Calculated properties

Within GGA-PBEsol, Ga2Sb2PAs3 in Cm (on the lattice of Ga2Al2PAs3) is found to have a density of states within about 0.2 eV of the Fermi level of 0.319 states/eV per atom.